| Crystal | Symmetry | Case | Theory | Remark | Result |
|---|---|---|---|---|---|
| wurtzite GaN | P63mc, #186 | K(Ga) defect, net spin 0 μB at charge +2 and 1 μB at charge +1 | HSE06 | the spin is unsure; may be a broken-symmetry spin state; such barriers missed their lab check, and real ones can be far lower | ΔEb for hole capture, q = +1 (classical, from potential energy curves along the configuration coordinate) 0.05 eV; Marcus barrier for hole capture in charge state +1 0.04 eV |
| gaseous GeH2I2 | - | - | PBE0-D3(BJ) | - | dipole moment 1.32 D; E_HOMO -7.67 eV; calculated HOMO/LUMO gap, ΔEH-L 5.62 eV; E_ZPVE 45.1 kJ mol⁻¹; standard molar entropy at 298 K 338 J/(mol K); ω of the strongest IR band (harmonic) 720 cm-1 |